## Ti₃Pd₅ (P4/mmm)
rMS-RPBEl results
D(E) averaged from about 0.4 eV below to about 0.4 eV above EF: 0.683 states/eV per atom

## famatinite-type Cu₃AsSe₄, point defect I_Se, 1/16 substitution
r2SCAN results
D(E) averaged from about 0.4 eV below to about 0.4 eV above EF: 0.411 states/eV per atom

## Mg₃GaSn₄ (Pmmm), point defect Zn_Ga, 1/4 substitution
r2SCAN+SOC results
remark: doubtful
D(E) averaged from about 0.4 eV below to about 0.4 eV above EF: 0.360 states/eV per atom

## Ti2Bi (I4/mmm)
r2SCAN results
D(E) averaged from about 0.4 eV below to about 0.4 eV above EF: 1.109 states/eV per atom

## La3Ru (Pnma)
HSE06 results
D(E) averaged from about 0.4 eV below to about 0.4 eV above EF: 0.851 states/eV per atom

## Zr₆CoGa₂ (P-62m)
r2SCAN results
D(E) averaged from about 0.4 eV below to about 0.4 eV above EF: 1.025 states/eV per atom

## Y4SnN2S (P-6m2), neutral Y vacancy (site 1 of 2), 32-atom cell
mBEEF results
D(E) averaged from about 0.4 eV below to about 0.4 eV above EF: 0.313 states/eV per atom

## SrAgZnSi₂ (I-4m2), point defect Li_Zn, 1/5 substitution
r2SCAN results
D(E) averaged from about 0.4 eV below to about 0.4 eV above EF: 0.234 states/eV per atom

## CsCuF₃ (I4/mcm), neutral point defect V_F (6-fold site), supercell size: 30 atoms
mTASK results
D(E) averaged from about 0.4 eV below to about 0.4 eV above EF: 0.240 states/eV per atom

## SrZn3Ga9 (P-1), neutral Sr interstitial, 26-atom cell
PBEsol results
remark: doubtful: a label or description may not fit the structure that was computed
D(E) averaged from about 0.4 eV below to about 0.4 eV above EF: 0.336 states/eV per atom

## CaNi₄Ga₈ (C2/m)
r2SCAN results
D(E) averaged from about 0.4 eV below to about 0.4 eV above EF: 0.340 states/eV per atom

## ZrRhSn (P-62c), point defect Ag_Rh (9-fold site), 1/12 substitution
vdW-DF2 results
D(E) averaged from about 0.4 eV below to about 0.4 eV above EF: 0.477 states/eV per atom

## YUBi₂ (P4/mmm)
PBEsol+SOC results
D(E) averaged from about 0.4 eV below to about 0.4 eV above EF: 1.520 states/eV per atom
largest single-site spin moment (m_max): 2.031 μ_B
largest single-atom μ_orb (magnitude): 3.718 μ_B

## CdO (Fm-3m), Cu substituting for Cd, 1 in 16
r2SCAN results
D(E) averaged from about 0.4 eV below to about 0.4 eV above EF: 0.094 states/eV per atom
degree of spin polarisation around EF: -9.53 %
net magnetic moment of the simulation cell (spin only): 1.016 μ_B
largest single-site spin moment (m_max): 0.652 μ_B

## Ti₃MoSi₄ (Pmmm)
optPBE-vdW results
D(E) averaged from about 0.4 eV below to about 0.4 eV above EF: 0.637 states/eV per atom

## IrNi₃Ge₂ (Pmc2₁), point defect Ga_Ge (next to 4 Ir and 5 Ni), 1/8 substitution
r2SCAN+rVV10 results
D(E) averaged from about 0.4 eV below to about 0.4 eV above EF: 0.453 states/eV per atom